Calculated properties

According to PBEsol ΔSCF on r²SCAN+rVV10 geometries, an O atom (in C2H7OSn; bonded to H and Sn, and to Zn of the surface; donating an H bond to O) of the adsorbed product of the step O-SnMe3* + H2O → O-SnMe2(OH)* + CH4 (earlier: SnMe4 binds at O-H and loses Me as CH4) on hydroxylated wurtzite ZnO(0001), with 5.6 bridging OH per nm² (coverage 0.92 per nm²) (remark: not checked against measurements; the slab has an unscreened polarization field; the product may have lower forms) has a core-level O 1s binding-energy shift (relative to O bonded to 2 H in gaseous H2O) of -5.39 eV.